First-principles data

Zn2Sn2SbP3(31-1) [C2, #5]; r²SCAN+rVV10 (remark: may be polar); γ_surf 0.9 J/m2